DFT results

crystal & space group & system & method & remark & result \\
\hline
La₂Sc₂HfZrPt₄ & C222, No. 21 & - & r2SCAN meta-GGA & - & density of states within about 0.2 eV of the Fermi energy 0.771 states/eV per atom \\
bismuth selenide BiSe₂ & C2/m, No. 12 & -3.6% uniaxial strain along [010] & HSE06+D3 & - & volume per atom 27.3 A^3/atom \\
RbCuGe2 & P42/mmc & - & DFT (PBEsol) & doubtful: it relaxed to a cell whose proportions differ from the given one's by over 8% & lowest ω_opt(Γ) (< 0 if imaginary) -68.53 1/cm \\
strontium yttrium hydride SrY₂H₈ & P4/mmm, No. 123 & - & mBEEF & - & directionally averaged hole effective mass (harmonic mean) 0.321 mₑ \\
Li2BaCrO4 & I-42m & - & HSE06 hybrid DFT & - & enthalpy of formation -2.25 eV atom⁻¹ \\
USn intermetallic & Pm3̄m, No. 221 & - & r2SCAN meta-GGA & - & enthalpy of formation -0.18 eV atom⁻¹ \\
Co₂PtNi₃ intermetallic & P3m1, No. 156 & - & PBEsol+DMFT & - & maximum long-time d-shell magnetic moment in the paramagnetic phase 1.253 μ_B; max. instantaneous d moment 1.767 μ_B; quasiparticle mass renormalisation 2.863 \\
Mg₃SSeTe & Imm2, No. 44 & - & DFT (PBEsol) & - & average electron effective mass 0.21 mₑ \\
NaTiS2 & P-3m1 & - & WC & - & calculated E_gap 0.00 eV \\
Nb₃WFe₂ intermetallic & P4/mmm, No. 123 & - & AM05 & - & net magnetization 0.26 μ_B/atom \\
La2BiTe & Cmme & - & r2SCAN meta-GGA & - & longest Te bond length in the first coordination shell 3.304 Å \\
CsVAs₂O₇ & C2, No. 5 & +1.5% biaxial strain in the (010) plane & vdW-DF-cx & - & highest spin moment of any atom 1.804 μ_B \\